AlTa (space group P-6m2) was studied in LDA, where its K0 equals 169 GPa. GaIn3B2As6 (space group P3m1) was studied in PBEsol, where its K0 equals 69 GPa. Within HSE06, TaHf3CN3 (space group Pmmm) is found to have a K0 of 294 GPa. Within HSE12s, Zn3Pt (space group P63/mmc) is found to have a K0 of 129 GPa. Ga2InNPAs (space group P1) was studied in PET-MAD-S 1.6 (machine-learned potential), where its K0 equals 87 GPa. Within HSE06, Rh2MgO6 (space group P-31m) is found to have a K0 of 138 GPa. SnCu2MgSSe3 (space group Cm) was studied in PBEsol, where its K0 equals 64 GPa. Within SevenNet-l3i5 (machine-learned potential), Al2InNiIr2Ti3 (space group Amm2) is found to have a K0 of 153 GPa.